First-principles data

compound  symmetry  theory  calculated band gap E<sub>g</sub> [eV]
Ba<sub>2</sub>ScHO<sub>3</sub>  P4/nmm  HSE06 hybrid DFT  4.89